DFT results

Compound; System; Method; Remark; Monolayer formation energy per molecule from the uncoated substrate and the vapor (negative values favorable) [eV]
bare W(110) substrate; ordered monolayer of the carboxylic acid C12H24O3 (R-COOH → RCOO* + ½ H2, R = 11-hydroxyundecyl), 4.04 molecules per nm², 2 per cell; optB88-vdW on rev-vdW-DF2 geometries; not checked against measurements; -3.52